Simulation summary

HSEsol gives CuF₆Te in No. 225 a calculated bandgap of 0.0 eV.

HISS predicts that CdMgSSe in No. 156 has a calculated bandgap of 2.7 eV.

HISS gives Hf₄Si₄TaW₃ in No. 121 (-0.75% equibiaxial strain in (001)) a calculated bandgap of 0.0 eV.

HSE12 gives SnGe2S6 in C2/c (on the lattice of SnGe2Se6) a calculated bandgap of 3.0 eV.